When unstrained YNbO4 (C2/c) is measured, the optical gap is 4.4 eV (luminescence excitation spectrum). Calculations on YNbO$_4$ [No. 36] (with the lattice vectors of LaNbO$_4$) with DD-r2SCANH yield a calculated band gap of 5.13 eV.